First-principles data

cubic diamond (C), H at a substitutional site, uncharged, unpaired electrons: 1, H shifted off its ideal site / r²SCAN / on-site force constant of H (softest direction) 5.6 eV/Å² / on-site force constant of H (intermediate direction) 6.1 eV/Å² / on-site force constant of H (stiffest direction) 32.3 eV/Å²